DFT results

[N12-SX] rhombohedral TlAlPAs in R3m: calculated direct band gap = 0.985 eV
[hybrid DFT (HSE06)] rhombohedral SrBaSeTe in R3m: calculated direct band gap = 3.005 eV